Computed values

| Formula | Space group | Method | Result |
|---|---|---|---|
| thortveitite (Sc2Si2O7) | C2/m | HSE06 | calculated largest energy gap near the Fermi level 6.388 eV; calculated E_LUMO − E_HOMO 6.388 eV |
| Nb5Si3 | Fmmm | rev-vdW-DF2 | average DOS within approximately ±0.4 eV of the Fermi level 0.433 states/eV per atom |